First-principles data

[r²SCAN] BaAgSi in Immm: daylight transmission at 10 nm thickness = 42 %
[r²SCAN] La2IrPt3As4 in P-4m2: abs(CQ) for Ir = 381 MHz, frequency of the uppermost Ir NQR line = 191 MHz
[r²SCAN] Mg2Pd4AuBi in R-3m, 197Au Mössbauer spectrum: Au quadrupole splitting = -0.25 mm/s, zz component of the Au electric-field-gradient tensor in its principal axis system = -2.37 ×10²¹ V/m², (Vxx − Vyy)/Vzz at the Au site = 0.00
[r²SCAN] La2Pt3AlSi4 in P-4m2: universal anisotropy index (5G_V/GR + KV/KR − 6) = 0.11